{"compound": "theta-aluminum oxide", "space_group": "C2/m, no. 12", "system": "V_O–V_Al, charge +2, spin 3/2, on the Al site with 4 O at a mean 1.77 Å and the O site with 3 Al at a mean 1.83 Å, about Cs symmetry, nucleus: Al with 4 O at 1.76 to 1.79 Å, 5.98 Å from the atom with the most spin, mean of 2 alike", "method": "PBEsol on HSE06 geometries", "remark": "the ground state is unsure", "e²qQ/h of ²⁷Al [MHz]": -6.72, "local spin population from Voronoi analysis [electrons]": -0.001}